First-principles data

## indium gallium zinc oxide in P2/m, H–W complex (H<sub>i</sub>–W<sub>In</sub>), cation-ordered model, 6-fold O-coordinated In site, mean neighbour distance 2.19 Å, spin moment 1 μB at charge +3 and 2 μB at charge +2
HSE results
remark: the pair isn't bound at some charges
trap level E<sub>t</sub> − E<sub>v</sub> (2+/3+): 2.44 eV
trap depth E<sub>c</sub> − E<sub>t</sub> (2+/3+): 0.58 eV

## magnesia, Au interstitial (Au<sub>i</sub>)
G0W0@r²SCAN + r²SCAN relaxation energies results
remark: a lower state may be missing; spin-orbit coupling matters here, and is left out; less sure for a partly filled d or f shell; a charge may not be stable; the host's gap may be too narrow; not converged with the cell's size; not checked against measurements
trap level E<sub>t</sub> − E<sub>v</sub> (0/+): 6.13 eV
trap level E<sub>t</sub> − E<sub>v</sub> (−/0): 5.80 eV